interstitial H near the interface of amorphous ZrO2 on amorphous Al2O3, 1.6 Å into the amorphous ZrO2 from interface 2, bonded to 1 O at charge +1, bonded to 2 Zr at charge -1 / r²SCAN (remark: one site in one model; shallow levels aren't counted; its depth differs with its charge) / stable charge with the Fermi level at the VBM of amorphous ZrO2: 1 e / stable charge with the Fermi level at the CBM of amorphous ZrO2: -1 e
an O vacancy near the interface of amorphous ZrO2 on amorphous SiO2, 2.0 Å into the amorphous ZrO2 from interface 2, at a site bonded to 3 Zr / HSE (remark: one site in one model; shallow levels aren't counted; a lower structure may be missing) / stable charge with the Fermi level at the VBM of amorphous ZrO2: 2 e / stable charge with the Fermi level at the CBM of amorphous ZrO2: 0.00 e